First-principles data

- In2Ga5Sb7 in I-4m2, substitutional zinc impurity at the gallium site (site 1 of 3), substitution level 1/10: DFT (PBEsol) calculated E_LUMO − E_HOMO 0.000 eV
- CsSiP2O7F in P21, substitutional germanium impurity at the phosphorus site (site 2 of 2), substitution level 1/8: DD-RSH-CAM calculated E_LUMO − E_HOMO 6.552 eV, cell spin magnetic moment 1 μ_B, largest single-site spin moment (m_max) 0.829 μ_B
- ordered W0.75Mo0.25S1.5Te0.5 in P-6m2, neutral molybdenum-on-tungsten antisite (next to 6 Te), simulation box of 36 atoms: hybrid DFT (HSE06) calculated E_LUMO − E_HOMO 0.063 eV
- Ag2BiSbSe4 in Imma, substitutional tellurium impurity at the selenium site (next to 3 Ag, 1 Bi and 2 Sb), substitution level 1/16: DFT (PBEsol) calculated E_LUMO − E_HOMO 0.000 eV